The (10-10) face of Mg-Rh compound Mg2Rh [P-62m] (6.5 Å film) was studied in r2SCAN, where its surface energy equals 1.34 J/m2.
Within HSE06, the (101) surface of Nb4VGa3 [I4/mcm] (8.9 Å film) (remark: doubtful: it includes the strain energy of another functional's geometry) is found to have a surface energy of 2.40 J/m2.
The (101) surface of Pt2Ni3Al5 [P4/mmm] (8.7 Å film) was studied in HSE06 (remark: doubtful: it includes the strain energy of another functional's geometry), where its surface energy equals 2.15 J/m2.
The (11-20) surface of ZnAlSbTe [R3m] (6.5 Å film) was studied in HSE06, where its surface energy equals 0.47 J/m2.
Within GAM, the (11-20) face of actinium gallium fluoride AcGaF6 [R-3m] (10.7 Å film) (remark: doubtful: it includes the strain energy of another functional's geometry) is found to have a surface energy of 0.28 J/m2.
Within PBEsol, the (110) face of Sc-Co-Zn compound Sc3CoZn2 [P4/mmm] (9.0 Å film) is found to have a surface energy of 1.47 J/m2.
The (100) face of ytterbium cerium selenide YbCeSe3 [Cmcm] (6.0 Å film) was studied in BEEF-vdW (remark: doubtful: it includes the strain energy of another functional's geometry), where its surface energy equals 0.73 J/m2.
Within r2SCAN, the (11-20) face of barium bismuth oxide BaBi2O6 [P-31m] (8.4 Å film) is found to have a surface energy of 0.96 J/m2.
The (100) face of Pd-Au compound Pd8Au [I4/mmm] (8.3 Å film) was studied in PET-MAD-S 1.6 (machine-learned potential), where its surface energy equals 1.78 J/m2.
The (10-10) face of calcium cadmium oxide Ca2CdO3 [P-3m1] (11.7 Å film) was studied in LDA (remark: doubtful: it includes the strain energy of another functional's geometry), where its surface energy equals 1.90 J/m2.
The (0001) face of Pt-Al compound Pt3Al2 [P6_3/mmc] (13.0 Å film) was studied in PET-OMat-S (machine-learned potential), where its surface energy equals 0.78 J/m2.
The (0001) face of Mn-Ga compound Mn3Ga4 [R-3m] (6.5 Å film) was studied in PET-OMat-S (machine-learned potential), where its surface energy equals 1.14 J/m2.
Within r2SCAN, the (110) surface of Ti4CuZn [P4/mmm] (8.2 Å film) is found to have a surface energy of 2.13 J/m2.
Within HSE12s, the (0001) face of Rh-Zn-Ga compound RhZn2Ga [P6_3/mmc] (15.8 Å film) (remark: doubtful: it includes the strain energy of another functional's geometry) is found to have a surface energy of 1.15 J/m2.
Within HSE06, the (110) face of Ni-Ag-Al compound Ni3AgAl4 [P4/mmm] (4.1 Å film) (remark: doubtful: it includes the strain energy of another functional's geometry) is found to have a surface energy of 1.51 J/m2.
the D023 Ag3Mg(100) surface (8.1 Å film) was studied in PET-MAD-S 1.6 (machine-learned potential), where its surface energy equals 1.04 J/m2.
Within rVV10, the (0001) face of Co-Al compound CoAl3 [P6_3/mmc] (15.0 Å film) (remark: doubtful: it includes the strain energy of another functional's geometry) is found to have a surface energy of 1.62 J/m2.
The (10-10) face of magnesium copper arsenide MgCuAs [P6_3mc] (14.2 Å film) was studied in r²SCAN+rVV10, where its surface energy equals 1.34 J/m2.
The (110) surface of BaY2Ag3 [P4/mmm] (10.5 Å film) was studied in r²SCAN+rVV10 (remark: doubtful: it includes the strain energy of another functional's geometry), where its surface energy equals 0.96 J/m2.
The (100) face of titanium molybdenum nitride Ti2Mo2N3 [I4/mmm] (10.5 Å film) was studied in vdW-DF3-opt1 (remark: doubtful: it includes the strain energy of another functional's geometry), where its surface energy equals 2.05 J/m2.
the MnTl2SiSe4(100) surface [I-42m] (11.9 Å film) was studied in PBEsol (remark: not the ground state), where its surface energy equals 0.19 J/m2.
The (10-10) surface of Mg3La3AuIn2 [P-62m] (13.3 Å film) was studied in PBEsol, where its surface energy equals 1.09 J/m2.
Within HSE06, the (100) face of strontium cobalt technetium oxide Sr2CoTcO6 [I4/m] (8.2 Å film) (remark: not the ground state; doubtful: it includes the strain energy of another functional's geometry) is found to have a surface energy of 0.67 J/m2.
Within PBEsol, the (010) surface of GeSiN2O [Cc] (8.5 Å film) is found to have a surface energy of 1.90 J/m2.
The (110) face of La-Sc-In compound LaSc2In3 [P4/mmm] (10.2 Å film) was studied in HSE06 (remark: doubtful: it includes the strain energy of another functional's geometry), where its surface energy equals 0.90 J/m2.
Within LDA, the (110) face of cadmium mercury oxide Cd3HgO4 [Pmn2_1] (9.6 Å film) (remark: doubtful: it includes the strain energy of another functional's geometry) is found to have a surface energy of 1.02 J/m2.
Within optB88-vdW, the L12 Pt3Co(111) surface (6.6 Å film) (remark: doubtful: it includes the strain energy of another functional's geometry) is found to have a surface energy of 2.01 J/m2.
The (11-20) face of niobium vanadium carbide NbV2C2 [R-3m] (9.0 Å film) was studied in LDA (remark: doubtful: it includes the strain energy of another functional's geometry), where its surface energy equals 3.72 J/m2.
Within PBEsol, the Ru2LaGeSi(100) surface [I4mm] (8.5 Å film) is found to have a surface energy of 2.08 J/m2.
The (101) face of Ba-Ca compound BaCa [P4/nmm] (8.3 Å film) was studied in vdW-DF3-opt2 (remark: doubtful: it includes the strain energy of another functional's geometry), where its surface energy equals 0.47 J/m2.
The (101) face of Sc-Hf-Ru compound Sc2HfRu3 [P4/mmm] (9.1 Å film) was studied in PBEsol, where its surface energy equals 2.56 J/m2.
Within HSE06, the (010) surface of La3Ni4Ga2 [C2/m] (8.4 Å film) (remark: doubtful: it includes the strain energy of another functional's geometry) is found to have a surface energy of 1.20 J/m2.